First-principles data

[DFT (LDA)] Ga2In3Sb2As3 in Cm, neutral antisite In on the Ga sublattice (InGa) (next to 1 As and 3 Sb), 30-atom cell, from the pure elements (remark: doubtful: it includes the strain energy of another functional's geometry): formation energy = -0.03 eV
[PET-OMAD-S (machine-learned potential)] V2Nb3TaC6 in C2/m, neutral antisite vanadium on the Nb sublattice (site 1 of 2), 36-atom cell, from the pure elements: formation energy = 0.30 eV
[DFT-r2SCAN] Ge5SiN8 in R-3m, neutral N-site vacancy (VN) (next to 4 Ge), 28-atom cell, from the pure elements: formation energy = 3.25 eV
[r2SCAN+rVV10] InGaN2 in P3m1, neutral Ga-on-In antisite (site 3 of 3), 36-atom cell, from the pure elements (remark: doubtful: it includes the strain energy of another functional's geometry): formation energy = -1.38 eV